With PET-OMAD-S (machine-learned potential), we obtain for Cu3PS4 (No. 215) (remark: without LO-TO splitting) a top zone-centre optical mode of 442 cm-1. In experiments on Cu3PS4 (Pmn21), the highest zone-centre phonon is 539 cm⁻¹ (298 K, A' mode, IR and Raman). With GGA-PBEsol, we obtain for Y2NiCu (Amm2) (remark: without LO-TO splitting) a top zone-centre optical mode of 189 cm-1.